Simulation summary

- Ba2FeCmO6 in Fm-3m: r²SCAN+U volume-normalised absorption cross-section of a small spherical particle in water over 400–700 nm 18 μm²/μm³, volume-normalised absorption cross-section of a small spherical particle in water over 700–1350 nm 18 μm²/μm³